Calculated properties

r2SCAN on an unrelaxed geometry taken from a crystal gives gaseous Cu(C14H20O2)2 (C14H20O2 has SMILES CC(C)(C)C1=CC=C(C(C)(C)C)C(=O)C1=O) (from the crystal with space group P21/c, 2 formula units per primitive cell) an energy of the S = 3/2 state relative to the S = 1/2 state of 3.0 kJ/mol.